{"compound": "trigonal Sn3Cu8Sc", "space_group": "P3m1", "system": "neutral Cu antisite on the Sn site (CuSn) (next to 12 Cu, 1 Sc and 3 Sn), 36 atoms/cell", "method": "DFT (r2SCAN)", "density of states within about 0.4 eV of the Fermi level [states/eV per atom]": 0.317}
{"compound": "hexagonal FeMn", "space_group": "P-6m2", "system": "substitutional Al impurity at the Fe site (AlFe), substitution level 1/18", "method": "r2SCAN+rVV10", "density of states within about 0.4 eV of the Fermi level [states/eV per atom]": 1.133}
{"compound": "hexagonal Ti3Se4", "space_group": "P6_3/m", "system": "substitutional Ga impurity at the Ti site (GaTi), 5.56% Ga doping", "method": "GFN1-xTB (tight binding)", "remark": "doubtful: it relaxed to a cell whose proportions differ from the given one's by over 8%", "density of states within about 0.4 eV of the Fermi level [states/eV per atom]": 2.673}
{"compound": "CuHfP2", "space_group": "P4/nmm", "system": "Ag substituting for Cu, 1 in 8", "method": "hybrid DFT (HSE06)", "density of states within about 0.4 eV of the Fermi level [states/eV per atom]": 0.224}